First-principles data

According to r2SCAN+rVV10, AuSeCl7 (space group P21/c) has a mean Bader basin volume (Au) of 20.4 Å³, a mean Bader basin volume (Se) of 14.6 Å³ and a mean Bader basin volume (Cl) of 29.1 Å³.
According to r²SCAN, Ni9NbSb2 (space group P4/mmm) has a mean Bader basin volume (Nb) of 12.2 Å³, a mean Bader basin volume (Ni) of 11.6 Å³ and a mean Bader basin volume (Sb) of 16.6 Å³.
At the r²SCAN level, Cu3Ti3N (space group Fd-3m) shows a mean Bader basin volume (Ti) of 10.3 Å³, a mean Bader basin volume (Cu) of 14.8 Å³ and a mean Bader basin volume (N) of 11.4 Å³.
At the r2SCAN+rVV10 level, K2ZrSe2S (space group C2/c) shows a mean Bader basin volume (K) of 22.9 Å³, a mean Bader basin volume (Zr) of 14.6 Å³, a mean Bader basin volume (Se) of 40.8 Å³ and a mean Bader basin volume (S) of 42.2 Å³.
According to r2SCAN+U, KFe2Al3Si2O12H2 (space group P1) has a mean Bader basin volume (K) of 20.6 Å³, a mean Bader basin volume (Fe) of 9.5 Å³, a mean Bader basin volume (Al) of 3.4 Å³, a mean Bader basin volume (H) of 2.6 Å³, a mean Bader basin volume (Si) of 2.8 Å³ and a mean Bader basin volume (O) of 15.8 Å³.
At the r2SCAN+rVV10 level, Bi3PoCl7 (space group P3m1) shows a mean Bader basin volume (Bi) of 22.4 Å³, a mean Bader basin volume (Po) of 44.1 Å³ and a mean Bader basin volume (Cl) of 34.4 Å³.
At the r²SCAN level, CaO2 (space group Pna21) shows a mean Bader basin volume (Ca) of 11.4 Å³ and a mean Bader basin volume (O) of 12.9 Å³.
At the r2SCAN+rVV10 level, SAt2O6 (space group C2/c) shows a mean Bader basin volume (S) of 3.5 Å³, a mean Bader basin volume (At) of 26.1 Å³ and a mean Bader basin volume (O) of 15.7 Å³.
According to r²SCAN, K2RaNb2O7 (space group I4/mmm) has a mean Bader basin volume (K) of 19.2 Å³, a mean Bader basin volume (Ra) of 22.9 Å³, a mean Bader basin volume (Nb) of 9.2 Å³ and a mean Bader basin volume (O) of 14.3 Å³.
According to r2SCAN+rVV10, CuS2F (space group C2221) has a mean Bader basin volume (Cu) of 10.4 Å³, a mean Bader basin volume (S) of 19.7 Å³ and a mean Bader basin volume (F) of 13.0 Å³.
At the r²SCAN level, Zr3Pd4As4 (space group Pm) shows a mean Bader basin volume (Zr) of 14.1 Å³, a mean Bader basin volume (Pd) of 18.4 Å³ and a mean Bader basin volume (As) of 21.2 Å³.
At the r2SCAN+U level, NpNa2Br6 (space group P42/mnm) shows a mean Bader basin volume (Na) of 9.9 Å³, a mean Bader basin volume (Np) of 19.6 Å³ and a mean Bader basin volume (Br) of 43.2 Å³.